DFT results

Ag7Au (space group C2/m, No. 12) was studied in SevenNet-0 (machine-learned potential), where its arithmetic mean of the Voigt and Reuss shear moduli equals 14.70 GPa, its E_VRH equals 41.96 GPa, its Poisson's ratio (Hill) equals 0.427, its longitudinal sound velocity vl (polycrystalline) equals 3.244 km s⁻¹, its transverse sound velocity vt of the polycrystalline aggregate equals 1.160 km s⁻¹ and its θD from elastic constants equals 149.5 K. Ba4HgPb2 (space group R-3m) was studied in SevenNet-l3i5 (machine-learned potential), where its arithmetic mean of the Voigt and Reuss shear moduli equals 9.28 GPa, its E_VRH equals 24.40 GPa, its elastic stiffness c11 equals 34.72 GPa, its elastic stiffness c12 equals 16.84 GPa, its elastic stiffness c13 equals 14.64 GPa and its elastic stiffness c33 equals 36.25 GPa. Ti2Al3 (space group I4/mmm) was studied in PET-OMat-S (machine-learned potential), where its arithmetic mean of the Voigt and Reuss shear moduli equals 55.59 GPa, its E_VRH equals 142.4 GPa, its elastic stiffness c11 equals 184.4 GPa, its elastic stiffness c12 equals 55.38 GPa, its elastic stiffness c13 equals 92.14 GPa and its elastic stiffness c33 equals 127.5 GPa. NaAgTa2N4 (space group C2, No. 5) (C2 ordered phase) was studied in PET-OMAD-S (machine-learned potential), where its arithmetic mean of the Voigt and Reuss shear moduli equals 31.13 GPa, its E_VRH equals 84.30 GPa, its ω_max(Γ) of the simulation cell equals 946.4 1/cm, its energy difference ΔE with respect to the I-4 ordered configuration equals -0.809 meV atom⁻¹, its Poisson's ratio (Hill) equals 0.354 and its longitudinal sound velocity vl (polycrystalline) equals 4.236 km s⁻¹.